Simulation summary

Ca<sub>2</sub>CdO<sub>3</sub> (space group #15), (10-1) surface by r²SCAN → surface energy 0.77 J m-2
LaAg35 (space group P-6m2), (0001) surface by DFT-LDA → surface energy 1.05 J m-2
Al<sub>3</sub>SbTe<sub>6</sub> (space group #163), (10-10) surface by r²SCAN (remark: may be polar) → surface energy 0.18 J m-2
Y<sub>2</sub>GaHf<sub>3</sub>N<sub>3</sub> (space group #12), (31-1) surface by r²SCAN → surface energy 1.53 J m-2